ScWN$_3$ in R3c, no. 161, on the lattice of YWN3 by r²SCAN => mean distance to the nearest neighbour 1.970 Å, mean distance from the Sc site to its 6 nearest neighbours 2.302 Å
W$_5$Mo$_7$ in P2/m, no. 10, +2% biaxial strain in the (001) plane, other dimensions held by r²SCAN => mean distance to the nearest neighbour 2.743 Å, shortest distance from Mo to its first shell of neighbours 2.741 Å, longest distance from Mo to its first shell of neighbours 2.795 Å
PtPd$_3$P in C2/m, no. 12, +2% biaxial strain in the (001) plane, other dimensions held by r²SCAN => mean distance to the nearest neighbour 2.383 Å, shortest distance from Pt to its first shell of neighbours 2.381 Å, longest distance from Pt to its first shell of neighbours 2.438 Å
TiMoGe in Pnma, no. 62, +2% uniaxial strain along [010], other dimensions held by r²SCAN => mean distance to the nearest neighbour 2.585 Å, shortest distance from Ge to its first shell of neighbours 2.545 Å, longest distance from Ge to its first shell of neighbours 2.832 Å
MgCd$_6$S$_7$ in R3m, no. 160, +1.5% biaxial strain in the (0001) plane, other dimensions held by HSE06 => mean distance to the nearest neighbour 2.551 Å, shortest distance from Cd to its first shell of neighbours 2.568 Å, longest distance from Cd to its first shell of neighbours 2.576 Å
LaGa$_2$ in P6/mmm, no. 191, +2% uniaxial strain along [1-100], other dimensions held by r²SCAN => mean distance to the nearest neighbour 2.782 Å, shortest distance from Ga to its first shell of neighbours 2.496 Å, longest distance from Ga to its first shell of neighbours 2.520 Å
Ti$_6$CoS$_2$ in P$\bar{6}$2m, no. 189, +1.8% shear strain between [0001] and [1-100] by r²SCAN => mean distance to the nearest neighbour 2.480 Å, shortest distance from Co to its first shell of neighbours 2.353 Å, longest distance from Co to its first shell of neighbours 2.390 Å
WC (tungsten monocarbide) in P6$_3$/mmc, no. 194, on the lattice of WN by r²SCAN => mean distance to the nearest neighbour 2.195 Å, mean distance from the C site to its 6 nearest neighbours 2.195 Å
Ti$_2$PSb in P6$_3$/mmc, no. 194, +2% uniaxial strain along [11-20], other dimensions held by r²SCAN => mean distance to the nearest neighbour 2.552 Å, shortest distance from Sb to its first shell of neighbours 2.827 Å, longest distance from Sb to its first shell of neighbours 2.838 Å
Co$_4$Pd$_3$Pt$_2$ in C2/m, no. 12, on the lattice of Co4Pd3Ni2 by PBEsol => mean distance to the nearest neighbour 2.473 Å, mean distance from the Pt site to its 12 nearest neighbours 2.581 Å
Cu$_2$ZnVS$_4$ in I$\bar{4}$, no. 82, on the lattice of Cu2ZnSnS4 by r²SCAN => mean distance to the nearest neighbour 2.317 Å, mean distance from the V site to its 4 nearest neighbours 2.289 Å
NiRe$_2$O$_8$ (nickel(II) perrhenate) in P$\bar{3}$, no. 147, spins 120° spiral by rev-vdW-DF2 => mean distance to the nearest neighbour 1.772 Å
HfVCoSi$_2$ in I$\bar{4}$m2, no. 119, on the lattice of HfZrCoSi2 by PBEsol => mean distance to the nearest neighbour 2.496 Å, mean distance from the V site to its 8 nearest neighbours 2.914 Å
Ru$_3$CoCu$_6$Al$_2$ in Cm, no. 8, +4.5% uniaxial strain along [010], other dimensions held by PBEsol => mean distance to the nearest neighbour 2.471 Å, shortest distance from Cu to its first shell of neighbours 2.424 Å, longest distance from Cu to its first shell of neighbours 3.137 Å
Mo$_3$Cu in Pm$\bar{3}$n, no. 223, on the lattice of Mo3Pt by r²SCAN => mean distance to the nearest neighbour 2.569 Å, mean distance from the Cu site to its 12 nearest neighbours 2.789 Å
CrPt$_6$Sn in P4/mmm, no. 123, on the lattice of CrRh6Sn by PBEsol => mean distance to the nearest neighbour 2.661 Å, mean distance from the Pt site to its 12 nearest neighbours 2.702 Å